{"compound": "monoclinic MgGa2GeO6", "space_group": "C2/c", "system": "(100) surface plane, 8.3 Å thick film", "method": "LDA", "IP [eV]": 7.69}
{"compound": "trigonal RbGeSbBr6", "space_group": "P312", "system": "(11-20) surface plane, 7.2 Å thick film", "method": "sX-LDA", "IP [eV]": 6.81}
{"compound": "monoclinic Ga2SeS", "space_group": "P2/m", "system": "2D sheet, 2L", "method": "r2SCAN+D3(BJ)", "IP [eV]": 5.85}
{"compound": "cubic Ta4SiSe8", "space_group": "F-43m", "system": "(001) surface plane, 10.3 Å thick film", "method": "HSE06", "IP [eV]": 4.78}
{"compound": "TiGeO4", "space_group": "P21/c", "system": "(001) surface, 7.4 Å film", "method": "r²SCAN", "IP [eV]": 6.95}
{"compound": "tetragonal ThAsS", "space_group": "P4/nmm", "system": "(100) surface plane, 7.9 Å thick film", "method": "HSE06", "IP [eV]": 4.65}
{"compound": "Cu2SiS2Se", "space_group": "Imm2", "system": "(010) surface, 22.0 Å film", "method": "GGA-PBEsol", "IP [eV]": 4.58}
{"compound": "trigonal Fr2ThI6", "space_group": "P-3m1", "system": "(10-10) surface plane, 14.5 Å thick film", "method": "TASK", "IP [eV]": 5.98}
{"compound": "cubic K2YO6I", "space_group": "Fm-3m", "system": "(110) surface plane, 5.8 Å thick film", "method": "HSE12", "IP [eV]": 7.00}
{"compound": "In5PAs2Sb2", "space_group": "Imm2", "system": "(100) surface, 4.4 Å film", "method": "HSE06", "IP [eV]": 5.43}
{"compound": "orthorhombic K2Li2SnTe4", "space_group": "Fmm2", "system": "(110) surface plane, 17.3 Å thick film", "method": "GGA-PBEsol", "IP [eV]": 5.43}
{"compound": "trigonal Y2CF2", "space_group": "P-3m1", "system": "(11-20) surface plane, 5.4 Å thick film", "method": "r2SCAN+D3(BJ)", "IP [eV]": 2.92}
{"compound": "monoclinic SrTeO4", "space_group": "P2/c", "system": "(010) surface plane, 6.0 Å thick film", "method": "HISS", "IP [eV]": 7.30}
{"compound": "monoclinic NiS2", "space_group": "P21/c", "system": "2D sheet, 1-layer-thick film", "method": "r2SCAN+rVV10", "IP [eV]": 5.45}
{"compound": "Hf3S4Se2", "space_group": "P31m", "system": "sheet, 2 layers", "method": "r2SCAN+D3(BJ)", "remark": "doubtful", "IP [eV]": 6.29}
{"compound": "Cs2Se", "system": "(010)-oriented film, ca. 10 Å thick, outermost cesium exchanged for potassium", "method": "HSE06", "IP [eV]": 3.73}
{"compound": "monoclinic Mo4S5Se2Te", "space_group": "Pm", "system": "2D sheet, 3L", "method": "HISS", "remark": "doubtful", "IP [eV]": 4.64}
{"compound": "cubic KNa2Sb", "space_group": "Fm-3m", "system": "(110) surface plane, 5.4 Å thick film", "method": "HISS", "IP [eV]": 2.84}
{"compound": "ZnVO3", "space_group": "Pnma", "system": "(100) surface, 5.1 Å film", "method": "r2SCAN+D3(BJ)", "IP [eV]": 4.75}
{"compound": "monoclinic Na3ScF6", "system": "(001) surface plane, 4.1 Å thick film", "method": "HSE06", "IP [eV]": 8.68}
{"compound": "rhombohedral SrI2", "space_group": "R-3m", "system": "2D sheet, 1-layer-thick film", "method": "HSE06+D3", "IP [eV]": 7.60}
{"compound": "tetragonal SrBe2PAs", "space_group": "I4mm", "system": "(100) surface plane, 5.6 Å thick film", "method": "TASK", "remark": "doubtful: the cells may differ in a second way, such as a distortion that only some of them made, so their differences needn't come from the stated change", "IP [eV]": 3.73}
{"compound": "monoclinic RuAsSe", "space_group": "P21/c", "system": "(100) surface plane, 11.2 Å thick film", "method": "MVS", "IP [eV]": 5.28}
{"compound": "orthorhombic CdGeN2", "space_group": "Pna21", "system": "(010) surface plane, 6.9 Å thick film", "method": "HSE06", "IP [eV]": 6.28}